First-principles data

* orthorhombic K3 Li1 O2 Rb2 Te1 (#25): r²SCAN+D4 (remark: doubtful) average ε_∞ 3.146, polarization-averaged long-wavelength refractive index 1.774
* Zn2HgSnS4 (Pmm2): DFT-PBEsol mean atomic volume 18.7 A^3/atom
* LuAlO3 (R-3c): DFT-r2SCAN mean atomic volume 9.9 A^3/atom
* monoclinic As2 Ba2 In2 P2 Sr1 (#8): r²SCAN+D3(BJ)-ATM+SOC (remark: doubtful: it includes the strain energy of another functional's geometry) enthalpy of mixing ΔH_mix from the C2/m end members Ba₂SrIn₂As₄ and Ba₂SrIn₂P₄ 3.533 meV per atom
* TiNbWAl (P4mm): DFT-r2SCAN a-axis length 3.276 angstrom, length of lattice vector c 6.138 angstrom, mass per unit volume 8.865 g/cm³, ⟨d_NN⟩ 2.756 angstrom, distance from aluminum to the closest atom in its first coordination shell 2.796 angstrom, longest center-to-vertex distance in the Al coordination polyhedron 3.276 angstrom
* Heusler HfPd₂Sn, +0.8% equibiaxial strain in (001): DFT-PBEsol (remark: without LO-TO splitting) top zone-centre optical mode 151 cm^-1
* orthorhombic Ba6 O3 Se5 Zr1 (#42): DFT (LDA) electron effective mass 0.36 m_0
* Lu3Se2SF3 (R32): PET-MAD-S 1.6+D3(BJ) (machine-learned potential) E_f -3.14 eV/atom
* orthorhombic Al3 Co1 Cu1 Ni1 (#38): SG4 N(E) within ~0.2 eV of E_F 0.487 states/eV per atom
* tetragonal ordered Mg₀.₅Cd₀.₅Pt (#139): DFT-PBEsol (remark: without LO-TO splitting) top zone-centre optical mode 277 cm^-1
* monoclinic Cl4 In2 K1 Tl1 (#10), same cell size and shape as RbTlIn₂Cl₄: DD-RSH-CAM calculated lowest direct bandgap 3.658 eV
* Ag2HgGeS3Te (Cm): SevenNet-0 (machine-learned potential) lowest q = 0 optical phonon frequency ν_opt (minus sign if imaginary) 22.61 cm^-1
* hexagonal Pb1 Ti3 (#194): DFT-HSE06 (remark: without LO-TO splitting) top zone-centre optical mode 275 cm^-1
* full-Heusler ScPd₂Sn, +2% strain applied along the [001] axis: SCAN+rVV10 N(E) within ~0.2 eV of E_F 0.434 states/eV per atom, average electron speed at the Fermi level 5.371 10⁵ m/s, strain energy 0.807 meV per atom, uniaxial stress σ (positive in tension) 0.735 GPa
* hexagonal Sn1 Ta1 (#191): TPSS N(E) within ~0.2 eV of E_F 0.596 states/eV per atom
* hexagonal Ti (#191): rSCAN calculated E_g 0.00 eV; vs experiment: Ti (P63/mmc): band gap = 0 eV (a metal, no gap)
* tetragonal Cr5 Mo3 (#123): WC (remark: doubtful) N(E) within ~0.2 eV of E_F 0.692 states/eV per atom
* trigonal Bi2 Cs1 In5 (#156): r²SCAN+SOC (remark: doubtful) N(E) within ~0.2 eV of E_F 0.530 states/eV per atom
* orthorhombic Au1 Ni1 Sr1 Zn2 (#63): DFT-r2SCAN mean atomic volume 19.3 A^3/atom
* NiAs-type MgSe, +1.5% equibiaxial strain in (0001): PET-OMAD-S+D3(BJ) (machine-learned potential) strain energy 3.901 meV per atom, average in-plane normal stress (+ tensile, − compressive) 2.097 GPa
* ScTiSnN (P-3m1): DFT-HSE06 calculated E_g 0.00 eV
* cubic Co1 Cr1 Fe1 Pb1 (#216), same cell size and shape as CrFeCoGe: DFT-PBEsol (remark: without LO-TO splitting) top zone-centre optical mode 313 cm^-1
* CaTaNO2 (I4/mcm): DFT-HSE06 calculated E_g 2.34 eV; vs experiment: CaTaNO2 (perovskite, Pnma): optical gap = 2.4 eV (powder, from absorption onset wavelength, diffuse reflectance)
* trigonal Hf1 Mo1 S3 Te1 (#156), under 4 GPa: r²SCAN+D3(BJ) (remark: without LO-TO splitting) top zone-centre optical mode 450 cm^-1
* tetragonal As4 Be1 Pb2 Zn1 (#82): DFT-PBEsol E_f 0.01 eV/atom
* monoclinic N6 Zn1 (#14), +0.75% strain applied along the [010] axis: r²SCAN+D3(BJ) lowest q = 0 optical phonon frequency ν_opt (minus sign if imaginary) 31.98 cm^-1
* trigonal ordered K₁.₅Na₀.₅Mo₀.₅W₀.₅O₄ (#156), [112̄0] axis strained by +1%, remaining dimensions unchanged: DFT-HSE06 (remark: doubtful: the cells may differ in a second way, such as a distortion that only some of them made, so their differences needn't come from the stated change) calculated E_g 6.30 eV
* monoclinic Lu1 Se4 Ta1 (#13), -3% strain applied along the [010] axis: DFT-PBEsol (remark: without LO-TO splitting) top zone-centre optical mode 269 cm^-1
* tetragonal Fe1 Ni2 Ta1 (#139): DFT-PBEsol net magnetization 0.43 μB/atom
* tetragonal Ag2 Ga3 Ta1 (#99): DFT-PBEsol calculated E_g 0.00 eV
* tetragonal ordered Mg₀.₅Zn₀.₅O (#123), [110] axis strained by +1%, remaining dimensions unchanged: SCAN+rVV10 calculated E_g 2.19 eV; vs experiment: Mg0.5Zn0.5O (alloy): band gap = 4.5 eV (film)
* trigonal As2 S1 Sc3 (#164), +2.4% equibiaxial strain in (0001): DFT-PBEsol N(E) within ~0.2 eV of E_F 0.316 states/eV per atom, strain energy 11.14 meV per atom, average in-plane normal stress (+ tensile, − compressive) 3.817 GPa